Calculated properties

At the PBE+U level, SrCeO3 (P3m1) shows a θD from elastic constants of 290.3 K.